First-principles data

| formula | symmetry | method | result |
|---|---|---|---|
| hexagonal HfTiAl | P6_3/mmc, no. 194 | DFT (r2SCAN) | mean Bader charge (Hf) 0.54 e; mean Bader charge (Ti) 0.70 e; mean Bader charge (Al) -1.23 e |
| orthorhombic PdTeO4 | Pbcn, no. 60 | DFT (r2SCAN) | mean Bader charge (Pd) 1.21 e; mean Bader charge (Te) 3.31 e; mean Bader charge (O) -1.13 e |
| tetragonal LuU4O4S5 | I4/mmm, no. 139 | DFT (r2SCAN) | mean Bader charge (Lu) 1.99 e; mean Bader charge (U) 2.36 e; mean Bader charge (O) -1.28 e; mean Bader charge (S) -1.25 e |
| monoclinic Cs2PaBr2Cl4 | C2/m, no. 12 | r2SCAN+rVV10 | mean Bader charge (Cs) 0.88 e; mean Bader charge (Pa) 2.42 e; mean Bader charge (Br) -0.67 e; mean Bader charge (Cl) -0.71 e |
| orthorhombic Y2SbSe | Pmmn, no. 59 | r2SCAN+rVV10 | mean Bader charge (Y) 1.72 e; mean Bader charge (Sb) -1.84 e; mean Bader charge (Se) -1.60 e |
| Y4P2Se | R-3m | r2SCAN+rVV10 | mean Bader charge (Y) 1.41 e; mean Bader charge (P) -2.08 e; mean Bader charge (Se) -1.49 e |
| monoclinic Y6Sb5Te | C2/m, no. 12 | r2SCAN+rVV10 | mean Bader charge (Y) 1.73 e; mean Bader charge (Sb) -1.79 e; mean Bader charge (Te) -1.44 e |
| Sr2MnPdO6 | R-3 | r2SCAN+U | mean Bader charge (Sr) 1.62 e; mean Bader charge (Mn) 1.99 e; mean Bader charge (Pd) 1.50 e; mean Bader charge (O) -1.12 e |